We ran GGA-PBEsol on La-substituted polar orthorhombic HfO2 with La on 6.25% of cation sites and 1.56% of the O sites vacant to compensate it ((111) film at -2% biaxial strain, one quasi-random Hf30La2O63 cell, uniform polarization reversal with oxygen crossing the cation planes, through Pbcm) (remark: not checked against measurements) and found that its ferroelectric switching barrier is 142.4 meV per formula unit, its energy difference between the reversed and initial states at fixed dopant positions is 11.4 meV per formula unit and its half of the polarisation reversal 2P_s along the c-axis is 65.0 μC/cm2.
When the La-W pair (La(Hf)–W(Hf)) in monoclinic HfO2 (P21/c) (charge -2, spin 3/2, about C1 symmetry, nucleus: W with 6 O at 2.03 to 2.20 Å, part of the defect and with the most spin) is calculated with HSE (remark: transition-metal guests' couplings missed their lab check; much of the isotropic part may be the PAW potential's error; the PAW potential made test molecules' isotropic parts too large; the orbital term is left out, and may be large; the isotropic part lacks core polarization; in a test radical the isotropic part was over 25% off the all-electron value), the ¹⁸³W hyperfine tensor principal value of smallest magnitude is -167 MHz, the ¹⁸³W hyperfine tensor principal value of intermediate magnitude is -172 MHz and the tungsten-183 hyperfine interaction tensor eigenvalue of greatest magnitude is -174 MHz.
When randomly distributed F_N substitutional defects in ZrN (Fm-3m) (2.9 per 100 lattice sites, or 6% of the N sites) is calculated with GGA-PBEsol, the root-mean-square displacement of atoms from their ideal lattice positions is 0.07 Å and the largest principal lattice strain in any cell vs. the perfect crystal at the same volume (±2 points) is 0.1 %.
We ran PBEsol on r2SCAN geometries on vacancy-assisted Y migration in V2AlC (P63/mmc) (on Al's site, paired with a vacancy of Al) (remark: the same calculation in r2SCAN missed its lab check; an upper bound) and found that its extrinsic diffusion activation energy (fixed vacancy concentration) is 0.47 eV.
When the gas-phase dissociative electron attachment e⁻ + AsMe2(NHtBu) → AsMe2⁻ + NHtBu is calculated with r2SCAN-D4//ωB97X-D3(BJ) (remark: not checked against measurements), the thermochemical reaction threshold ΔE(0 K) is 1.90 eV.
When a Co interstitial defect (Co(i)) in MoSi2 (I4/mmm) is calculated with RPBE on r2SCAN geometries (remark: not checked against measurements; may not be converged with the cell's size), the E_sol(Co) vs. bulk Co is 2.09 eV.
We ran r2SCAN+rVV10 on rev-vdW-DF2 geometries on an ordered monolayer of the carboxylic acid C12H25NO2 (R-COOH → RCOO* + H*, R = 11-aminoundecyl, H* on a surface anion) on bare rutile SnO2(110) (remark: this kind of calculation missed its lab check; sensitive to the slab's thickness; at one density or more, not every molecule is bonded to the surface; at one density or more, protons moved, so the layer isn't quite the equation's product) and found that its packing density with the lowest energy per molecule among 2.33, 3.11 and 4.66 is 2.33 molecules/nm².
We ran rev-vdW-DF2 on the reaction Rh(C2H4)2(acac)* → Rh(C2H4)(acac)* + C2H4* on Rh(111) precovered with 10.2 Si per nm² (1.57 nm² cell, acac: acetylacetonate) (remark: this method missed its lab check on clean surfaces' barriers; no saddle was found on the path; further bonds break past the saddle) and found that its barrier along the proposed path, relative to the gas-phase reactant is -3.05 eV.
When the H2* → 2H* step on Ru(10-15) precovered with 2,3-dimethylbutadiene (dmbd) at 1.8 per nm² (1.69 nm² cell, dmbd: 2,3-dimethylbutadiene) is calculated with harmonic transition-state theory on rev-vdW-DF2 (remark: this method missed its lab check on clean surfaces' barriers; an adsorbed state may be short-lived; it may split as it lands; no saddle was found on the path), the 200 °C forward rate constant, log10(k/s⁻¹) is 13.0, the 300 °C forward rate constant, log10(k/s⁻¹) is 13.1 and the 400 °C forward rate constant, log10(k/s⁻¹) is 13.1.
We ran rev-vdW-DF2 on a bilayer of H-WSTe (Te-W-S from the bottom) on H-WSTe (S-W-Te from the bottom) sliding from AbA BcB to AbA CaC stacking (sites lettered from the bottom, anions in capitals) (remark: not checked against measurements; sensitive to the choice of valence shells) and found that its interlayer BE is 22.53 meV Å⁻², its activation energy for interlayer sliding is 14.90 meV per unit cell, its sliding energy barrier per unit area is 1.537 meV Å⁻² and its critical shear stress for interlayer sliding is 401 MPa.
When diffusion of the pair of substitutional Sb and a vacancy on Si sites along the coincidence interface of tetragonal WSi2(110) with Ti-terminated TiN(111) (matched at 4:9 surface cells, rotated by 0.2°, TiN strained by 1.2% and 0.4%) is calculated with RPBE (remark: the same calculation in r2SCAN missed its lab check; an idealized interface), the ΔE_m ([-111]) is 2.44 eV, the migration energy in the plane, orthogonal to [-111] is 2.44 eV, the excess migration barrier over bulk for the easiest direction is 1.46 eV and the migration barrier in the easiest direction minus the bulk's, plus the segregation energy is 0.46 eV.
When the gas-phase ion-pair formation e⁻ + TaCl4(Me-amd) → TaCl4⁺ + Me-amd⁻ + e⁻ (Me-amd: N,N'-dimethylacetamidinato) is calculated with r2SCAN-D4//ωB97X-D3(BJ) (remark: not checked against measurements), the thermochemical reaction threshold ΔE(0 K) is 9.39 eV.
When an ordered monolayer of the phosphonic acid C11H26NO3P (R-PO(OH)2 → RPO3H* + ½ H2, R = 11-aminoundecyl) on bare Co(0001) substrate (4.76 molecules per nm², 1 per cell) is calculated with optB88-vdW on rev-vdW-DF2 geometries (remark: not checked against measurements; noisy by about 0.05 eV), the bare-surface work function Φ_0 is 5.24 eV.
We ran harmonic transition-state theory on optB88-vdW//rev-vdW-DF2 on the reaction Al(dmap)I2* → AlI2* + dmap* on Al/Cu-terminated η2-CuAl(001) (axes b < c < a) (dmap: 1-dimethylamino-2-propoxide) (remark: the same calculation in rev-vdW-DF2 missed its lab check on barriers) and found that its 200 °C forward rate constant, log10(k/s⁻¹) is 5.0, its 300 °C forward rate constant, log10(k/s⁻¹) is 6.5, its 400 °C forward rate constant, log10(k/s⁻¹) is 7.5, its log10 k_b (s⁻¹ per site, unit coverages) at 300 °C is 8.8 and its log10 of the reaction probability per incident gas molecule at 300 °C is 0.0.
When the gas-phase dissociative electron attachment e⁻ + InMe3(NHMe2) → InMe3⁻ + HNMe2 is calculated with CCSD(T)//ωB97X-D3(BJ) (remark: not checked against measurements), the thermochemical reaction threshold ΔE(0 K) is 0.59 eV.
We ran RPBE//r2SCAN+rVV10 on the reaction Hf(tfac)3* + F* → Hf vacancy + HfF(tfac)3(g) (tfac = trifluoroacetylacetonate) at a top Hf atom (originally bonded to 6 F; already out on the surface, 6.3 Å from its lattice site) on fluorinated monoclinic HfO2(-111) surface at a F coverage of 18.3 nm⁻² (in a rebuilt form of the surface, 1.31 nm² cell) (remark: not checked against measurements; a state may be metastable; crowded by its periodic images; the surface has many rebuilt forms, and lower ones may exist; the surface is metastable, as it has a lower form) and found that its desorption energy of the etching product is -0.82 eV.
When an In atom (neighbours O at 1.99, 2.03, 2.07 and 2.22 Å; nearest metal Ga at 3.00 Å; 2.51 Å from the defect) at an O vacancy (charge +2; the missing O was bonded to 3 In; nearest metals In at 2.2 Å, In at 2.3 Å, In at 2.5 Å, In at 3.4 Å and In at 3.4 Å) in non-crystalline In-Ga oxide of metal composition In:Ga = 2:1 is calculated with r²SCAN (remark: not checked against measurements; a learned potential made the glass; without the cell's charged background, about 0.2 eV higher per unit of positive charge; with the core hole its sign may differ), the initial-state In 1s core-level binding energy shift relative to the In average in the defect-free film is 0.82 eV and the In 1s BE shift (initial state only, same atom, defective minus pristine) is 0.74 eV.
When the elementary step RuCl2(CO)3(ads) → RuCl(CO)3(ads) + Cl(ads) on CsCl-structured RuSi(110) terminated by both Ru and Si, at CH3 precoverage of 6.2 nm⁻² (0.97 nm² cell) is calculated with RPBE//rev-vdW-DF2 (remark: the surface itself rearranges; the layer rearranges into a higher form than its reference, and a lower one may exist; an adsorbed state may be short-lived; the barrier may be too high, as the path starts above the reactants' lowest state; the saddle has no imaginary mode on a rigid slab; the reactant is unbound in this method, so this means little), the transition-state energy relative to the adsorbed reactant is 0.73 eV.
When Co at a Ni site of the [001] Σ5 (210) symmetric tilt grain boundary in C1 (CaF2-type) NiSi2 (substituting for Ni 1.6 Å from the boundary plane, one solute atom per 1.30 nm²) is calculated with r²SCAN (remark: not checked against measurements), the solute segregation energy, referenced to a substitutional site in bulk NiSi2 (negative values favour segregation) is 0.39 eV.
We ran LAK on r2SCAN geometries on an O atom (bonded to 2 In, 1 Ga and 1 Zn; 2.74 Å from the defect) at an O vacancy with one H 2.9 Å away (charge -1; as H on metal; the missing O was bonded to 2 In, 1 Ga and 1 Zn; the metals nearest to the vacant site are Ga at 1.6 Å, In at 1.9 Å, Zn at 2.3 Å, In at 2.3 Å and Zn at 3.0 Å) in amorphous oxide with a metal composition of In:Ga:Zn = 2:1:1 (remark: such values missed their lab check; a learned potential made the glass; it may ionize in a larger cell; metals trap two of the electrons, and in HSE06 such forms are almost never as stable as charge +1) and found that its NQCC C_Q for ¹⁷O is -3.12 MHz.
We ran optB88-vdW//rev-vdW-DF2 on adsorbed SiF4 on tetragonal WSi2(112) (Si termination, Si precoverage 14.5 nm⁻²) (1.24 nm² cell) (remark: the same calculation in rev-vdW-DF2 missed its lab check on clean surfaces; an adsorbed state may be short-lived; the search may have missed a lower arrangement of the layer) and found that its adsorbate binding energy (negative = attractive) is -0.34 eV and its weakening of adsorption relative to the clean surface (positive if weaker) is -0.05 eV.
We ran harmonic transition-state theory on rev-vdW-DF2 on the reaction CHC* → CH* + C* on Si/Ti-terminated C54-TiSi2(131) (axes a < b < c) (remark: this method missed its lab check on barriers) and found that its 200 °C forward rate constant, log10(k/s⁻¹) is -1.7, its 300 °C forward rate constant, log10(k/s⁻¹) is 0.9 and its 400 °C forward rate constant, log10(k/s⁻¹) is 2.7.
When Ge on La's site next to interstitial H in hexagonal La2O3 (P-3m1) (charge +1, spin 1/2, about Cs symmetry, nucleus: H with 1 O at 0.98 Å and 4 La at 2.88 to 2.91 Å, part of the defect, 2.31 Å from the atom with the most spin) is calculated with PBEsol on HSE06 geometries (remark: this charge is never the stable one), the isotropic hyperfine constant a of the ¹H nucleus is 1.20 MHz, the axial component b of the ¹H hyperfine tensor (with A∥ = a + 2b) is 9.94 MHz and the net spin within the atom's Voronoi cell is 0.096 electrons.
We ran r²SCAN on Zn0.67Mg0.33O with 4.17% cation-site La doping compensated by 2.08% cation-site vacancies in the layered-hexagonal (h-BN-type) phase, layers held planar (stress-free, one quasi-random Zn29Mg16La2O48 cell) (remark: not checked against measurements) and found that its ΔE relative to wurtzite is 46.1 meV per formula unit.